Mo(CH3NCH2)(N(CH3)2)3 adsorbed on Si-terminated hexagonal MoSi2(10-11) was studied in rev-vdW-DF2 (remark: some starts fell apart, so it may be short-lived), where its shortest Mo-Si distance (adsorbate Mo, surface Si) equals 2.59 Å, its shortest C-Si distance (adsorbate C, surface Si) equals 1.95 Å, its shortest N-Si distance (adsorbate N, surface Si) equals 1.81 Å, its longest Mo-N bond length in the adsorbate equals 2.46 Å and its longest C-N bond length in the adsorbate equals 1.49 Å.